Simulation summary

Formula	System	Theory	Remark	Bare-surface work function Φ$_0$ [eV]
bare θ-TaN(0001), ending in Ta	ordered monolayer of the phosphonic acid C18H39O3P (R-PO(OH)2 → RPO3H* + ½ H2, R = octadecyl), 3.36 molecules per nm², 1 per cell	r²SCAN+rVV10 on rev-vdW-DF2 geometries	not checked against measurements	5.24